DFT results

## amorphous indium gallium zinc oxide with an atomic ratio of In:Ga:Zn = 2:3:1, hydroxyl's O at interstitial H (charge +1)
r²SCAN with half a core hole results
remark: such values missed their lab check; a learned potential made the glass; some sites aren't minima in HSE06; some sites include a lasting rearrangement of the glass
defect-induced shift of the O K-edge XANES centroid for the same atom (mean of 34 sites): 1.36 eV
O K-edge XAS center-of-mass shift relative to the same atom with no defect (bottom of the range over 34 sites): 0.89 eV
highest value over 34 sites of the oxygen K-edge X-ray absorption centroid shift, referenced to the same atom without the defect: 2.03 eV
standard deviation (1σ) of the O K-edge absorption centroid shift over 34 sites: 0.29 eV
per-atom defect-induced shift of the O K-edge centroid, averaged over the 4 O sites coordinated by 2 Ga: 1.25 eV
O K-edge XAS center-of-mass shift vs. the same atom with no defect (avg. of the 3 sites with 2 O–In and 1 O–Zn bonds): 1.54 eV

## amorphous Ga-Zn-O with Ga:Zn = 1:5, hydroxyl's O at interstitial H (charge +1)
r²SCAN with half a core hole results
remark: such values missed their lab check; a learned potential made the glass; some sites include a lasting rearrangement of the glass
defect-induced shift of the O K-edge XANES centroid for the same atom (mean of 28 sites): 1.31 eV
O K-edge XAS center-of-mass shift relative to the same atom with no defect (bottom of the range over 28 sites): 0.97 eV
highest value over 28 sites of the oxygen K-edge X-ray absorption centroid shift, referenced to the same atom without the defect: 1.87 eV
standard deviation (1σ) of the O K-edge absorption centroid shift over 28 sites: 0.21 eV
O K-edge XAS center-of-mass shift vs. the same atom with no defect (avg. of the 5 sites with 1 O–Ga and 2 O–Zn bonds): 1.28 eV
per-atom defect-induced shift of the O K-edge centroid, averaged over the 19 O sites coordinated by 3 Zn: 1.29 eV